Task: estimate the r²SCAN result for an Au$_{Sn}$ center in L12 SnPd$_3$ (6.25% Au substitution) (remark: doubtful: the k-mesh, or the interpolation on it, may be too coarse).
Answer: average distance from the dopant site to its 12 nearest neighbors 2.842 angstrom

Q: What does PET-OMat-S (machine-learned potential) give for a neutral Fe-on-Co antisite (next to 12 Co) in FeCo7 (Fm-3m) (32-atom cell, Fe-rich)?
A: The formation energy E$_f$ is -0.02 eV.

Task: estimate the HSE06 result for CsRbTl2I4 (P2/m).
Answer: calculated largest eigenvalue gap in the neighborhood of the Fermi level 3.786 eV and calculated HOMO-LUMO gap 3.786 eV

Q: What does LDA give for a Ga$_{Si}$ center in tetragonal SiO$_2$ (No. 122) (1 in every 16 substituted)?
A: The calculated largest eigenvalue gap in the neighborhood of the Fermi level is 6.251 eV and the calculated HOMO-LUMO gap is 0.000 eV.
Experimentally, undoped SiO2 (phase not stated) has a band gap of 9.0 eV (indirect).

Q: What does LDA give for a neutral Ga vacancy (site 4 of 4) in In2Ga2P3As (P1) (32-atom cell)?
A: The calculated HOMO-LUMO gap is 0.000 eV.

Task: estimate the r²SCAN result for a tetragonal Ti$_2$ZrC$_3$(100) slab (No. 139) (9.4 Å thick).
Answer: work function 3.47 eV

Q: What does optB88-vdW give for the (110) surface of TiTaMoRh (F-43m) (11.1 Å film) (remark: doubtful: it includes the strain energy of another functional's geometry)?
A: The surface energy per unit area is 2.70 J/m^2.

Q: What does LDA give for the (0001) surface of CoAl3 (P63/mmc) (7.5 Å film)?
A: The calculated E$_{gap}$ is 0.00 eV.

Task: estimate the MACE-MPA-0 (machine-learned potential) result for orthorhombic Cu$_4$FeSe$_2$S$_2$ (No. 42).
Answer: heat of formation -0.22 eV/atom

Q: What does HSE06 give for cubic SnNbK$_2$O$_6$ (No. 225)?
A: The mean density of states in a window of roughly ±0.4 eV centred on E$_F$ is 0.404 states/eV per atom.

Task: estimate the r²SCAN result for a Pt$_{Cr}$ center in cubic CrLiK$_2$F$_6$ (No. 225) (1 in every 4 substituted) (remark: doubtful: two programs disagree under PBEsol).
Answer: calculated largest eigenvalue gap in the neighborhood of the Fermi level 1.186 eV and calculated HOMO-LUMO gap 1.186 eV

Q: What does r²SCAN give for Ti3Pt2NiSi3 (Imm2)?
A: The cell length a is 4.070 angstrom, the lattice parameter b is 12.21 angstrom and the unit cell dimension c is 5.789 angstrom.

Q: What does TM give for BaPtGa (P213)?
A: The mean density of states in a window of roughly ±0.4 eV centred on E$_F$ is 0.622 states/eV per atom.

Task: estimate the HSE06 result for a tetragonal ZnSr$_2$Ba$_2$(110) slab (No. 139) (8.7 Å thick).
Answer: work function 2.52 eV

Q: What does HSE06 give for the (11-20) surface of Cd3STe2 (P3m1) (11.1 Å film)?
A: The VBM depth below vacuum is 5.88 eV.

Q: What does TPSSh give for Cs substituting for Ba in BaCrO4 (I41/amd) (1 in 6)?
A: The calculated HOMO-LUMO gap is 0.000 eV.

Task: estimate the HSE06 result for monoclinic ordered Sn$_{0.5}$Ge$_{0.5}$O$_2$ (No. 12).
Answer: calculated largest eigenvalue gap in the neighborhood of the Fermi level 4.094 eV and calculated HOMO-LUMO gap 4.094 eV

Q: What does mBEEF give for an Y$_{Sc}^{0}$ center (site 1 of 3) in monoclinic InSc$_3$Y$_2$N$_6$ (No. 5) (36-atom supercell, referenced to the pure elements) (remark: doubtful: it includes the strain energy of another functional's geometry)?
A: The formation energy E$_f$ is 0.44 eV.

Q: What does r²SCAN give for orthorhombic Zn$_2$Cd$_2$S$_3$Se (No. 42)?
A: The cell length a is 7.979 angstrom, the lattice parameter b is 8.034 angstrom and the unit cell dimension c is 11.53 angstrom.

Task: estimate the r²SCAN result for a tetragonal In$_4$Rh(001) slab (No. 123) (12.0 Å thick) (remark: doubtful).
Answer: mean density of states in a window of roughly ±0.2 eV centred on E$_F$ 0.438 states/eV per atom

Task: estimate the r²SCAN result for a trigonal NiPd$_3$Co$_2$(11-20) slab (No. 156) (5.3 Å thick).
Answer: mean nearest-neighbour (NN) spacing 2.448 angstrom, film thickness t from the outermost nuclear positions 4.194 angstrom and minimum nearest-neighbour distance 2.327 angstrom

Q: What does GGA-PBEsol give for a Bi$_{Cu}$ center in tetragonal CuO (No. 131) (1 in every 16 substituted)?
A: The energy of substitution is 0.23 eV.

Q: What does SCAN+rVV10 give for a Va$_{Ga}^{0}$ center (site 3 of 4) in monoclinic Ga$_4$HgAs$_4$S (No. 8) (30-atom supercell, referenced to the pure elements) (remark: doubtful: it includes the strain energy of another functional's geometry)?
A: The formation energy E$_f$ is 3.69 eV.

Q: What does GGA-PBEsol give for orthorhombic Ga$_2$Pd$_3$Ba$_3$SiGe$_6$ (No. 42)?
A: The mean density of states in a window of roughly ±0.4 eV centred on E$_F$ is 0.351 states/eV per atom and the E$_{mix}$ (ref. BaPdSiGe$_2$ and BaPdGaGe$_2$, both I4mm) is -2.748 meV atom⁻¹.